First-principles data

According to DFT (PBEsol), ZrPt2Ga [P42/mmc] has a second-order elastic constant C33 of 365.7 GPa, a second-order elastic constant C44 of 48.77 GPa, a Poisson's ratio (Voigt–Reuss–Hill average) of 0.374, a longitudinal wave velocity of the polycrystalline aggregate of 4.299 km/s, a transverse acoustic velocity vT in polycrystalline form of 1.928 km/s and a Debye temperature from elastic constants of 254.9 K.